1. PtNbGe in P-6m2: r2SCAN formation enthalpy -0.51 eV per atom